Calculated properties

When Pd3NaH2 in Cmmm is calculated with DFT-r2SCAN, the shear modulus is 35.0 GPa, the Young's modulus is 95.1 GPa, the Poisson ratio is 0.36, the density is 8.36 g/cm³, the hydrostatic bulk modulus is 113 GPa and the universal anisotropy index is 2.7.
We ran DFT-r2SCAN on AlIn5Ca in P4/mmm and found that its shear modulus is 15.7 GPa, its Young's modulus is 42.1 GPa, its Poisson ratio is 0.34, its density is 5.94 g/cm³, its hydrostatic bulk modulus is 44.5 GPa and its universal anisotropy index is 0.16.
We ran DFT-r2SCAN on Al6TaTi in P4/mmm and found that its shear modulus is 109 GPa, its Young's modulus is 254 GPa, its Poisson ratio is 0.17, its density is 5.18 g/cm³, its hydrostatic bulk modulus is 128 GPa and its universal anisotropy index is 0.29.
When Au5MgSc4 in P4/mmm is calculated with DFT-r2SCAN, the shear modulus is 39.9 GPa, the Young's modulus is 107 GPa, the Poisson ratio is 0.33, the density is 10.4 g/cm³, the hydrostatic bulk modulus is 107 GPa and the universal anisotropy index is 0.62.
When Nb5TaC4 in C2/m is calculated with DFT-r2SCAN, the shear modulus is 140 GPa, the Young's modulus is 353 GPa, the Poisson ratio is 0.27, the density is 8.83 g/cm³, the hydrostatic bulk modulus is 251 GPa and the universal anisotropy index is 0.21.
When Ca3SrGe2 in Pmc21 is calculated with DFT-r2SCAN, the shear modulus is 23.5 GPa, the Young's modulus is 58.2 GPa, the Poisson ratio is 0.24, the density is 3.35 g/cm³, the hydrostatic bulk modulus is 37.0 GPa and the universal anisotropy index is 0.16.
When AlGaIrRh in F-43m is calculated with DFT-r2SCAN, the shear modulus is 86.0 GPa, the Young's modulus is 230 GPa, the Poisson ratio is 0.34, the density is 12.1 g/cm³, the hydrostatic bulk modulus is 233 GPa and the universal anisotropy index is 0.60.
We ran DFT-r2SCAN on ZnPtNb in Immm and found that its shear modulus is 80.9 GPa, its Young's modulus is 214 GPa, its Poisson ratio is 0.32, its density is 12.8 g/cm³, its hydrostatic bulk modulus is 202 GPa and its universal anisotropy index is 0.68.
We ran DFT-r2SCAN on RuLa2C4 in Ibam and found that its shear modulus is 46.2 GPa, its Young's modulus is 124 GPa, its Poisson ratio is 0.34, its density is 6.40 g/cm³, its hydrostatic bulk modulus is 127 GPa and its universal anisotropy index is 1.2.
We ran DFT-r2SCAN on Y2Co2In in Cmmm and found that its shear modulus is 41.0 GPa, its Young's modulus is 104 GPa, its Poisson ratio is 0.27, its density is 6.48 g/cm³, its hydrostatic bulk modulus is 75.4 GPa and its universal anisotropy index is 0.29.
We ran DFT-r2SCAN on Mg2VO7P in Cm and found that its shear modulus is 52.8 GPa, its Young's modulus is 137 GPa, its Poisson ratio is 0.30, its density is 3.24 g/cm³, its hydrostatic bulk modulus is 111 GPa and its universal anisotropy index is 0.49.
When Cu4Au4Ga in I4/mmm is calculated with DFT-r2SCAN, the shear modulus is 22.2 GPa, the Young's modulus is 63.5 GPa, the Poisson ratio is 0.43, the density is 13.9 g/cm³, the hydrostatic bulk modulus is 147 GPa and the universal anisotropy index is 4.7.
When ZrRhZn2 in Pmmn is calculated with DFT-r2SCAN, the shear modulus is 52.8 GPa, the Young's modulus is 141 GPa, the Poisson ratio is 0.33, the density is 8.63 g/cm³, the hydrostatic bulk modulus is 140 GPa and the universal anisotropy index is 0.46.
We ran DFT-r2SCAN on InMg5 in Amm2 and found that its shear modulus is 18.2 GPa, its Young's modulus is 47.7 GPa, its Poisson ratio is 0.31, its density is 2.90 g/cm³, its hydrostatic bulk modulus is 42.2 GPa and its universal anisotropy index is 0.06.
We ran DFT-r2SCAN on YCN2F in P21/m and found that its shear modulus is 47.5 GPa, its Young's modulus is 122 GPa, its Poisson ratio is 0.28, its density is 4.04 g/cm³, its hydrostatic bulk modulus is 74.4 GPa and its universal anisotropy index is 1.8.
When TiMoN2 in Pmmn is calculated with DFT-r2SCAN, the shear modulus is 216 GPa, the Young's modulus is 532 GPa, the Poisson ratio is 0.23, the density is 7.39 g/cm³, the hydrostatic bulk modulus is 331 GPa and the universal anisotropy index is 0.05.